Computed values

With LAK, we obtain for Ca substituting for La in cubic LaB₆ (lanthanum hexaboride) (Pm3̄m) (1 of 4 replaced) (remark: doubtful: it includes the strain energy of another functional's geometry) a ΔE_sub of 1.00 eV.
Calculations on C substituting for N (site 1 of 3) in W4MoN5 (P-6m2) (1 in 20) with DFT (PBEsol) yield a DOS within ~0.4 eV of EF of 0.511 states/eV per atom.